Computed values

crystal, symmetry, case, method, work function [eV]
(11-22)-oriented hexagonal BaGe3 surface, P6_3/mmc, -, DFT-r2SCAN, 3.55
(10-17)-oriented rhombohedral CTc4 surface, R-3m, -, DFT-r2SCAN, 4.76
(111)-oriented cubic OTa surface, Pm-3m, -, DFT-r2SCAN, 4.45
Co2OsGe4, I41/a, "(123) surface, no spin", DFT-r2SCAN, 4.65
(015)-oriented orthorhombic Cs2IIn2Sb2 surface, Immm, -, r²SCAN+rVV10, 3.44
RbAg3Au2, P6/mmm, (30-31) surface, DFT-r2SCAN, 3.46
(01-15)-oriented rhombohedral LiS4Sc3 surface, R-3m, -, r²SCAN+rVV10, 3.20
Fe2Ni, P-3m1, (11-20) surface, DFT-r2SCAN, 4.72
(101)-oriented tetragonal CdIn2Sn surface, P4/mmm, -, DFT-r2SCAN, 3.89
HfGaSb, P4/nmm, (001) surface, r²SCAN+rVV10, 4.38
(31-3)-oriented monoclinic Ni5Si3 surface, C2/c, non-spin-polarized, DFT-r2SCAN, 4.93
(210)-oriented antifluorite AsRh2 surface, -, -, DFT-r2SCAN, 4.85
(01-14)-oriented trigonal Be4Ge4Hf3Ta surface, P-3m1, -, DFT-r2SCAN, 4.47
(110)-oriented cubic Cu2LiSn surface, Fm-3m, -, DFT-r2SCAN, 4.20
LiPt2, R-3m, (0001) surface, r²SCAN+rVV10, 5.90
(21-30)-oriented hexagonal BiInSn surface, P6_3/mmc, -, r²SCAN+rVV10, 4.03